crystal; case; functional; remark; energy change on moving the solute from a substitutional site in bulk Cu to the segregation site [eV]
Nb at the Cu Σ11 (113) symmetric tilt GB with [1-10] tilt axis (fcc); Cu substitutional site, 2.2 Å off the boundary plane, 1 solute/0.85 nm²; r2SCAN meta-GGA; this method missed its lab check; -0.15